Computed values

Al3 Cu2 Ni1 (P4/mmm, #123), Li_Cu, 1 in 8
functional: DFT (r2SCAN)
unit-cell parameter a: 2.934 Å
c: 8.732 Å
average nearest-neighbor distance at the 8-coordinate dopant site: 2.575 Å
change in average atomic volume: 0.481 %

(010) Ir1 La2 Pd1 surface (Amm2, #38), 3.9 Å film
functional: DFT (PBEsol)
E_surf: 1.04 J m⁻²

ZrRuFeSn (F-43m)
functional: hybrid DFT (HSE06)
computed Eg: 1.27 eV

(101) Hf5 Nb1 Ru4 surface (P4/mmm, #123), 12.6 Å film
functional: hybrid DFT (HSE06)
remark: doubtful: it includes the strain energy of another functional's geometry
E_surf: 2.82 J m⁻²

CoRuCu10 (Cm)
functional: HSE12
remark: doubtful
average volume per atom: 12.3 Å³/atom

Mg1 Ni1 Pt2 (P4/mmm, #123), O_i[0], 32-atom cell
functional: DFT (PBEsol)
electronic DOS in a window of about ±0.4 eV centered on the Fermi energy: 0.885 states/eV per atom
spin polarization around the Fermi energy: -16.03 %
net μ_spin per cell: 5.504 μ_B
maximum spin magnetic moment on a single atom: 0.525 μ_B

LuCuAs2 (P4/nmm), (100) surface, 5.7 Å film
functional: DFT (PBEsol)
electronic DOS in a window of about ±0.2 eV centered on the Fermi energy: 0.504 states/eV per atom

Nb1 Rb3 Se3 Te1 (R3m, #160), V_Nb[0], 32-atom cell, from the pure elements
functional: hybrid DFT (HSE06)
E_form: 4.01 eV

MgSc2In (Cmcm), Zn substituting for In, 1 in 12
functional: hybrid DFT (HSE06)
electronic DOS in a window of about ±0.4 eV centered on the Fermi energy: 0.541 states/eV per atom

Al1 As3 B2 (P3m1, #156), Si_As (next to 3 Al and 1 B), 1 in 27
functional: DFT (r2SCAN)
unit-cell parameter a: 3.563 Å
c: 9.026 Å
average nearest-neighbor distance at the 4-coordinate dopant site: 2.232 Å
change in average atomic volume: -0.510 %

(010) Cr1 Ir5 surface (Cmmm, #65), 11.4 Å film
functional: DFT (PBEsol)
mean nearest-neighbor separation: 2.586 Å
film thickness measured between the outermost atomic centers: 9.220 Å
minimum distance between any two atoms: 2.538 Å

(110) Al1 V3 surface (P4/mmm, #123), 4.3 Å film
functional: PET-OMat-S (machine-learned potential)
E_surf: 2.18 J m⁻²

Ca1 Ge1 Li2 (Fm-3m, #225)
functional: DFT (r2SCAN)
unit-cell parameter a: 6.590 Å

(110) Rh1 Ru1 Ti1 Zn1 surface (F-43m, #216), 8.5 Å film
functional: DFT (LDA)
workfunction: 4.59 eV

Br1 Ca1 H1 S1 (P63mc, #186)
functional: hybrid DFT (HSE06)
unit-cell parameter a: 4.354 Å
c: 13.12 Å

Ca2ZnSi2O7 (P-421m), Bi substituting for Zn, 1 in 4
functional: OFR2
remark: doubtful: it includes the strain energy of another functional's geometry
substitution energy: 3.89 eV

cordierite (Mg2Al4Si5O18), V_Al[0] (site 2 of 2), 58-atom cell
functional: HSE12
computed largest energy gap near the Fermi level: 3.107 eV
computed ε(lowest unoccupied) − ε(highest occupied): 1.565 eV
net μ_spin per cell: 3 μ_B
maximum spin magnetic moment on a single atom: 0.737 μ_B

(010) Pt6 Rh2 Ru1 surface (C2/m, #12), 3.9 Å film
functional: DFT (r2SCAN)
electronic DOS in a window of about ±0.2 eV centered on the Fermi energy: 1.542 states/eV per atom

Co1 Ni2 (C2/c, #15)
functional: DFT (PBEsol)
computed Eg: 0.00 eV

(110) Nb1 Ni1 Sn1 surface (F-43m, #216), 8.4 Å film
functional: optB86b-vdW
remark: doubtful: it includes the strain energy of another functional's geometry
E_surf: 1.63 J m⁻²

Sr2Pd2Zn3 (C2/m), (110) surface, 11.4 Å film
functional: DFT (PBEsol)
electronic DOS in a window of about ±0.2 eV centered on the Fermi energy: 0.480 states/eV per atom

Br1 Cd1 Cl2 Cs1 (P4/mmm, #123), V_Cl[0], 40-atom cell
functional: DFT (r2SCAN)
avg. 1NN radial relaxation around the defect (+ outward, − inward): 0.177 Å
largest displacement magnitude among host-lattice atoms: 0.240 Å

LiInSi2O6 (C2/c), (001) surface, 7.6 Å film
functional: DFT (PBEsol)
E_vac − E_VBM: 6.08 eV

(10-10) Na6 O1 Te2 surface (P-3m1, #164), 11.8 Å film
functional: r2SCAN+D4
E_surf: 0.45 J m⁻²